DFT results

the reactant complex of the gas-phase reaction MoH2Cp2 + Si(OH)3(Si(OH)3) → MoH(Si(OH)3)Cp2 + SiH(OH)3 (singlet; second reactant: a molecular model of an oxygen vacancy, which is an Si-Si bond; surface modeled: silica) was studied in r2SCAN-D4//ωB97X-D3(BJ) (remark: not checked against measurements), where its enthalpy relative to the separated reactants at 298 K equals -52.7 kJ mol⁻¹.